HSE run on Si7C [Pmm2], -2.4% [010] uniaxial strain finished: atomic volume = 17 Å3/atom
HSE run on SrCdAg5 [I-4m2] finished: theoretical E_gap = 0.0 eV
GGA-PBEsol run on W2Ti [Cmcm] finished: atomic volume = 16 Å3/atom
PBEsol on HSE06 bands with spin–orbit coupling run on AlBNP [Pmc21], +1% biaxial strain parallel to (001) finished: isotropically averaged electron mobility μ_e at 300 K = 89.52 cm²/(V s), electron mobility at 300 K averaged over directions in the strained plane = 116.9 cm²/(V s), μ_e,⊥(300 K) along the strain-plane normal = 34.78 cm²/(V s), orientation-averaged mobility of holes at 300 K = 147.0 cm²/(V s), average hole drift mobility in the plane of strain at 300 K = 180.8 cm²/(V s), hole drift mobility perpendicular to the plane of strain (T = 300 K) = 79.24 cm²/(V s)
r2SCAN-L run on TaAgNiCu [I-4m2], constrained to the TaRhNiCu lattice finished: net magnetization = 0.1 μB/atom
M05 run on BaCaAu2P2 [P-3m1] finished: theoretical minimum direct energy gap = 1.071 eV
GGA-PBEsol run on BeHgZnS3 [Imm2], -1.5% biaxial strain parallel to (100) (remark: doubtful) finished: average electronic part of the relative permittivity = 7.041, polarization-averaged long-wavelength refractive index = 2.654
r²SCAN run on CsCaLaCl6 [P312] finished: atomic volume = 38 Å3/atom
GGA-PBEsol run on BeHgGeS4 [I-4] finished: stiffness matrix element C13 = 41.32 GPa, stiffness matrix element C33 = 70.30 GPa, stiffness matrix element C44 = 36.73 GPa, ν_H = 0.275, isotropic aggregate V_P = 4.221 km/s, S-wave velocity of the polycrystalline material = 2.351 km/s
GGA-PBEsol run on Sn5Ge4C3 [Cm] finished: heat of formation = 0.5 eV atom⁻¹
r²SCAN run on W3Al4 [I4/mmm] finished: stiffness matrix element C33 = 288.8 GPa, stiffness matrix element C44 = 146.1 GPa, ν_H = 0.288
r²SCAN run on NiPt5Cu4Ga2 [C2/m] finished: theoretical density = 14.74 g/cm3, average nearest-neighbor distance ⟨d_NN⟩ = 2.597 angstrom, lattice constant a = 7.881 angstrom, b-axis length = 7.002 angstrom, c lattice constant = 6.151 angstrom, conventional unit cell angle β = 108.6 °
r²SCAN run on SrIn2 [P4/nmm] (remark: doubtful: two programs disagree under PBEsol) finished: ρ_0λ along c = 289.2 10⁻¹⁶ Ω m²
r²SCAN run on YPdP [P63/mmc], constrained to the LaPdP lattice finished: softest optical mode frequency at q = 0 (negative if unstable) = 62.73 1/cm
r²SCAN run on VIr5 [P4/mmm] finished: theoretical density = 19.99 g/cm3, average nearest-neighbor distance ⟨d_NN⟩ = 2.678 angstrom, lattice constant a = 2.710 angstrom, c lattice constant = 11.45 angstrom, mean bond length between the Ir site and its 12 nearest neighbours = 2.713 angstrom
GGA-PBEsol run on Cs3At2IBr3Cl3 [Cm] finished: Debye temperature (elastic) = 102.7 K
AM05 run on K [Im-3m], +2% biaxial strain in the (001) plane finished: density of states within about 0.2 eV of the Fermi energy = 0.759 states/eV per atom, Fermi velocity averaged over the Fermi surface = 8.236 10⁵ m/s, ΔE vs. the undeformed cell = 0.549 meV per atom, direction-averaged in-plane stress σ_ip (positive for tension) = 0.072 GPa
r2SCAN+D4 run on Cd3Hg2S4Te [Imm2], at 1 GPa finished: atomic volume = 27 Å3/atom
MACE-MPA-0 (machine-learned potential) run on Ag2In2Sb [P-3m1] finished: atomic volume = 25 Å3/atom
r²SCAN run on NbTaSi2C4 [P3m1], -2.4% strain along [11-20], no Poisson relaxation finished: average nearest-neighbor distance ⟨d_NN⟩ = 1.940 angstrom, smallest first-neighbour distance of niobium = 2.029 angstrom, first-shell Nb bond distance (max.) = 2.198 angstrom
HISS run on Zr2CN [I41/amd] finished: density of states within about 0.2 eV of the Fermi energy = 0.184 states/eV per atom
r2SCAN+D3(BJ)-ATM run on La2ScAlO6 [P-6m2] (remark: without LO-TO splitting) finished: highest optical phonon frequency at Γ = 707 1/cm
r2SCAN+D3(BJ)-ATM run on LiAg3TiSe2S2 [Cmm2] (remark: doubtful) finished: effective mass of electrons = 1.76 m_e
HSE run on BaZrAs2 [P63/mmc] finished: K_0 = 68 GPa